DFT results

Compound  Symmetry  System  Method  Result
(1 1 0) Cu2ScO4 surface  I41/a  O termination above 2 Cu and, on the other side, O termination above Sc  r2SCAN  averaged surface energy E_surf 1.47 J m-2; azimuthally averaged mean surface stress (tensile > 0) 1.3 N/m
SrAuZn2Al  Imm2  (011) surface, ending in half a plane of Sr over Al and, on the other side, ending in half a plane of Sr over Zn  r2SCAN  averaged surface energy E_surf 1.05 J m-2; azimuthally averaged mean surface stress (tensile > 0) 0.2 N/m
(1 0 0) Pt5InSi surface  P4/mmm  Pt2In termination above Pt3Si and, on the other side, Pt3Si termination above Pt2In  r2SCAN  averaged surface energy E_surf 1.88 J m-2; azimuthally averaged mean surface stress (tensile > 0) 2.6 N/m
Sr6CaZr(BO3)6  R-3  (10-11) surface, ending in O over B and, on the other side, ending in Sr over 2 O  r2SCAN  averaged surface energy E_surf 1.01 J m-2; occupied surface-state energy referenced to the valence band top 0.67 eV; azimuthally averaged mean surface stress (tensile > 0) -0.1 N/m
(1 1 0) YRuGa3 surface  Pm-3m  2 Ga termination above Y2Ru2 and, on the other side, YRuGa5 termination above 2 Ga  r2SCAN  averaged surface energy E_surf 1.45 J m-2; azimuthally averaged mean surface stress (tensile > 0) 2.1 N/m
(1 1 0) CaPd3Ti4O12 surface  Im-3  2 O termination above O  r2SCAN  averaged surface energy E_surf 1.06 J m-2; azimuthally averaged mean surface stress (tensile > 0) 2.3 N/m
(0 0 1) Ca3Zn3Al surface  Cmcm  CaZn termination above Ca and, on the other side, Ca termination above Zn  r2SCAN  averaged surface energy E_surf 0.76 J m-2; azimuthally averaged mean surface stress (tensile > 0) 0.5 N/m
(1 0 0) YRh2 surface  Fd-3m  Y termination above 2 Rh and, on the other side, 2 Rh termination above Y  r2SCAN  averaged surface energy E_surf 2.02 J m-2; azimuthally averaged mean surface stress (tensile > 0) 2.2 N/m
(1 0 1) ErZn12 surface  I4/mmm  half a layer of Zn termination above Zn and 4 Zn and, on the other side, half a layer of Zn termination above ErZn4  r2SCAN  averaged surface energy E_surf 1.11 J m-2; azimuthally averaged mean surface stress (tensile > 0) 0.9 N/m
(0 0 1) LaMgPdGe2 surface  I-4m2  half a layer of Ge termination above La and, on the other side, half a layer of Ge termination above MgPd  r2SCAN  averaged surface energy E_surf 1.17 J m-2; azimuthally averaged mean surface stress (tensile > 0) 1.1 N/m
(1 0 1) Al4C2SeS surface  I-4  half a layer of Se termination above Al  r2SCAN  averaged surface energy E_surf 1.63 J m-2; azimuthally averaged mean surface stress (tensile > 0) 0.4 N/m
Sc5Ge2Te2  Cmce  (110) surface, ending in Sc over Sc and Ge and, on the other side, ending in Sc over Ge  r2SCAN  averaged surface energy E_surf 1.05 J m-2; azimuthally averaged mean surface stress (tensile > 0) 0.7 N/m
YCr4C4  I4/m  (110) surface, ending in Y over C and, on the other side, ending in C over Cr  r2SCAN  averaged surface energy E_surf 2.49 J m-2; azimuthally averaged mean surface stress (tensile > 0) -0.5 N/m
(0 1 1) Mn3B4 surface  Immm  Mn termination above B and, on the other side, Mn termination above Mn and B  r2SCAN  averaged surface energy E_surf 2.84 J m-2; azimuthally averaged mean surface stress (tensile > 0) 0.2 N/m
(1 0 1) Zr3Sb surface  I-4  ZrSb termination above Zr and, on the other side, Sb termination above Zr  r2SCAN  averaged surface energy E_surf 1.60 J m-2; azimuthally averaged mean surface stress (tensile > 0) 2.1 N/m
(1 1 0) Yb2MnS4 thiospinel surface  -  YbS1.5 (out of YbS2) termination above YbMnS2 and, on the other side, 0.5 S (out of YbS2) termination above YbMnS2  r2SCAN  averaged surface energy E_surf 0.81 J m-2; azimuthally averaged mean surface stress (tensile > 0) 0.4 N/m